According to r2SCAN+D3(BJ)-ATM, CaH6Mg2 (space group P4/mmm) (+1.6% biaxial strain parallel to (110)) has a lowest optical-branch frequency at the BZ center (negative for an imaginary mode) of 137.6 cm-1, an average ε∞ of 3.531 and an orientationally averaged refractive index in the long-wavelength limit of 1.879.

At the hybrid DFT (HSE06) level, Hg2InKSe4 (space group I222) shows a polycrystalline shear wave velocity of 1.172 km s⁻¹ and a Debye temperature derived from elastic moduli of 121.9 K.

According to SCAN+rVV10, HfIrCu (space group Cmcm) (-1.5% biaxial strain in the (010) plane) has a near-Fermi-level density of states (DOS, window half-width ≈ 0.2 eV) of 0.522 states/eV per atom.

According to DFT (LDA), CFe2Ga2Y (space group P4/mmm) (-3% biaxial strain parallel to (001)) has a cell volume per atom of 12.4 Å3/atom.

According to DFT (r2SCAN), AlBiCsH (space group P3m1) has a formation energy of -0.38 eV/atom.

At the DFT-PBEsol level, RbInF2Cl2 (space group P4/mmm) shows a formation energy of -2.07 eV/atom.

According to DFT-PBEsol, CdMgO4Zn2 (space group I-4m2) (+1% biaxial strain parallel to (001)) has a theoretical VBM–CBM gap of 0.34 eV.

At the CHGNet 0.3.0 (machine-learned potential) level, Cu2In (space group Cmcm) (+1.5% biaxial strain parallel to (001)) shows an E_strained − E_unstrained of 1.391 meV atom⁻¹ and an average in-plane stress (tensile positive) of 0.885 GPa.